r²SCAN+rVV10 gives a short-circuited NbN(111)/Al$_{0.86}$B$_{0.14}$N(0001)/NbN(111) capacitor with a wurtzite film and Nb-terminated electrodes (8 cation planes thick, ordered alloy with zigzag chains of the rarer cation, rock-salt NbN strained to fit the film, single domain, at the interface that the polarization points toward) (remark: not checked against measurements; an electrode reconstructed; an interface reacted; the film reconstructed here) an Al(film)–N(electrode) contacts per unit interface area of 3.6 per nm², a shortest contact distance between film Al and electrode N atoms of 1.98 angstrom, an average Al(film)–N(electrode) contact distance of 2.04 angstrom, a N(film)–Nb(electrode) contacts per unit interface area of 5.4 per nm², a shortest contact distance between film N and electrode Nb atoms of 2.05 angstrom and an average N(film)–Nb(electrode) contact distance of 2.17 angstrom.